Q: What does r²SCAN give for TiPtCu2 (Pnma)?
A: The average volume per atom is 13 Å³ per atom.